Calculated properties

| Compound | Case | Functional | Remark | Result |
|---|---|---|---|---|
| HfO2:Al (Pca2₁, 6.25% cation-site substitution, 1.56% of O sites vacant for charge balance) | (111) epitaxial film, -2% biaxial strain, alloy modeled by one Hf30Al2O63 SQS | r2SCAN+rVV10 | the polar phase is strongly distorted | mean Bader charge of Al 2.59 e; mean Bader charge of Hf 2.72 e; mean Bader charge of O -1.38 e |
| NaCl-type AlN with 25% Mg and 25% Zr substitution on the cation sublattice | fully relaxed Al24Mg12Zr12N48 supercell, one special quasi-random structure | r2SCAN+rVV10 | - | mean Bader charge of Al 2.52 e; mean Bader charge of Zr 2.35 e; mean Bader charge of Mg 1.71 e; mean Bader charge of N -2.27 e |
| indium-doped wurtzite Al0.83Sc0.17N (4.17% of cation sites) | fully relaxed Al38Sc8In2N48 supercell, one special quasi-random structure | r2SCAN+rVV10 | - | mean Bader charge of Al 2.50 e; mean Bader charge of In 1.53 e; mean Bader charge of Sc 1.89 e; mean Bader charge of N -2.35 e |
| AlN in the flat-layer P6_3/mmc-type hexagonal structure (planarity imposed), with Mg on 12.5% and Mo on 4.17% of cation sites | fully relaxed Al40Mg6Mo2N48 supercell, one special quasi-random structure | r2SCAN+rVV10 | - | mean Bader charge of Al 2.52 e; mean Bader charge of Mg 1.71 e; mean Bader charge of Mo 2.29 e; mean Bader charge of N -2.41 e |